Simulation summary

Formula & Space group & Case & Theory & Result \\
\hline
GaInAl₂N₄ & C2/m & under uniaxial strain of +1.5% in the [001] direction, other dimensions fixed & hybrid DFT (HSE06) & mean nearest-neighbor separation 2.059 Å; shortest Al nearest-neighbour distance 2.012 Å; longest Al–neighbour distance in the first coordination sphere 2.228 Å \\
Ca$_2$ZrSnS$_6$ & P2$_1$/c, no. 14 & +1.6% biaxial strain in (001), no Poisson relaxation & DFT (r2SCAN) & mean nearest-neighbor separation 2.625 Å; shortest Zr nearest-neighbour distance 2.565 Å; longest Zr–neighbour distance in the first coordination sphere 2.598 Å \\
2H-VS2 & P63/mmc & +3.6% shear strain between [1-100] and [0001] & rev-vdW-DF2 & mean nearest-neighbor separation 2.347 Å; shortest S nearest-neighbour distance 2.346 Å; longest S–neighbour distance in the first coordination sphere 2.354 Å \\
SrGe$_2$Se$_3$ & Immm, no. 71 & lattice parameters set to SrSn$_2$Se$_3$ values & hybrid DFT (HSE06) & mean nearest-neighbor separation 2.941 Å; mean distance between the germanium site and the 6 closest atoms 3.012 Å \\